HSE06 + spin-orbit coupling run on LiSbF4 [#198], negative charge carriers (e⁻) finished: (PF/τ)_max (300 K) = 17 ×10¹⁰ W/(m K² s), (PF/τ)_max (600 K) = 19 ×10¹⁰ W/(m K² s), (PF/τ)_max (900 K) = 18 ×10¹⁰ W/(m K² s)
r2SCAN + spin-orbit coupling run on 2H-CuGaO2 [P63/mmc] (remark: The undoped crystal's own electrons and holes change the coefficient by 10 μV/K or more up to 10¹⁸ per cm³ at 900 K, and the second set's often at heavier doping and lower temperature too. Those values hang on the gap, and on giving electrons and holes the same relaxation time. r2SCAN usually makes a gap too narrow. HSE06 gives these bands a gap of 2.44 eV) finished: intrinsic a-axis conductivity normalised by the relaxation time τ at 900 K = 0.0067 ×10¹⁸ per Ω m s, ratio of c-axis electrical conductivity to relaxation time at 900 K without doping = 0.0081 ×10¹⁸ per Ω m s